Simulation summary

Task: estimate the HSE06 ΔSCF on r²SCAN+rVV10 geometries result for a surface Y atom (bonded to 5 O, and to O of the adsorbate; 1.0 Å below the adsorbate-free surface's top heavy atom) beside intact adsorbed MoO2Cl2 on clean Y2O3(111) (bixbyite, space group Ia-3) (areal coverage of 0.52 per square nanometer) (remark: its lab check passed, but had no case like this; partly dissociated, with a bond stretched by over 18%; at best metastable, as a reacted form is lower; less sure for a transition metal in a compound).
Answer: yttrium 3d5/2 core-electron binding energy shift (ΔCEBE) from the same level in the substrate 0.51 eV